Compound, Case, Theory, Remark, Bare-substrate work function [eV]
unmodified copper (111), "ordered monolayer of the thiol C2H6S (R-SH → RS* + ½ H2, R = ethyl), Γ = 5.21 molecules nm⁻², 2/cell", optB88-vdW on rev-vdW-DF2 geometries, not checked against measurements; noisy by about 0.05 eV, 5.08